r²SCAN gives Bi2Ti2O7 [Fd-3m] a magnetic moment of 0.00 μB per atom.

r²SCAN gives Ge<sub>2</sub>Nb<sub>2</sub>O<sub>7</sub> [#4] a magnetic moment of 0.00 μB per atom.

r2SCAN+rVV10 predicts that Sr<sub>2</sub>(CN<sub>2</sub>)F<sub>2</sub> [#64] has a magnetic moment of 0.00 μB per atom.

r2SCAN+rVV10 predicts that pyrochlore In<sub>2</sub>Ir<sub>2</sub>O<sub>7</sub> has a magnetic moment of 0.18 μB per atom.

r²SCAN predicts that K<sub>4</sub>U<sub>3</sub>O<sub>10</sub> [#139] has a magnetic moment of 0.00 μB per atom.

r2SCAN+rVV10 predicts that Rh<sub>2</sub>VTe<sub>2</sub> [#55] has a magnetic moment of 0.00 μB per atom.

GGA-PBEsol predicts that Ta<sub>2</sub>CuGa<sub>3</sub> [#194] has a magnetic moment of 0.00 μB per atom.

r2SCANh gives Ag<sub>4</sub>ZrIr<sub>3</sub>(SO<sub>4</sub>)<sub>8</sub> [#2] (remark: the magnetic order is undecided) a magnetic moment of 0.02 μB per atom.

r²SCAN gives MnPt<sub>6</sub>Cu [#225] a magnetic moment of 0.00 μB per atom.

r²SCAN gives Sc<sub>5</sub>S<sub>7</sub> [#2] a magnetic moment of 0.00 μB per atom.

HSE gives NdHfSbO<sub>6</sub> [#149] (remark: 4f moments left out) a magnetic moment of 0.00 μB per atom.

r²SCAN predicts that Cu<sub>3</sub>Cd<sub>2</sub>O<sub>5</sub> [#65] has a magnetic moment of 0.00 μB per atom.

r²SCAN predicts that TaNb<sub>2</sub>C<sub>2</sub> [#166] has a magnetic moment of 0.00 μB per atom.

r2SCAN+rVV10 gives afwillite (Ca<sub>3</sub>Si<sub>2</sub>O<sub>6</sub>(OH)<sub>2</sub>·2H<sub>2</sub>O) a magnetic moment of 0.00 μB per atom.

r2SCAN+rVV10 gives wolframite-type MnMoO<sub>4</sub> a magnetic moment of 0.00 μB per atom.

r²SCAN predicts that InWO<sub>4</sub> [#164] has a magnetic moment of 0.00 μB per atom.

r²SCAN predicts that PtTi<sub>3</sub>N<sub>2</sub> [#194] has a magnetic moment of 0.00 μB per atom.

r²SCAN gives Rb<sub>4</sub>HgP<sub>2</sub> [#166] a magnetic moment of 0.00 μB per atom.

r2SCAN+rVV10 predicts that BiScS<sub>2</sub> [#15] has a magnetic moment of 0.00 μB per atom.

r2SCAN+rVV10 predicts that Ca<sub>2</sub>ZnS<sub>3</sub> [#9] has a magnetic moment of 0.00 μB per atom.

r²SCAN predicts that Sc<sub>2</sub>InS<sub>4</sub> [#12] has a magnetic moment of 0.00 μB per atom.

r²SCAN predicts that HfTaC2 [I41/amd] has a magnetic moment of 0.00 μB per atom.

HSEsol gives BiCu<sub>8</sub>Mg<sub>4</sub>Ge<sub>4</sub>Te<sub>15</sub> [#8] a magnetic moment of 0.00 μB per atom.

r²SCAN predicts that C6H5N3 [Pna21] has a magnetic moment of 0.00 μB per atom.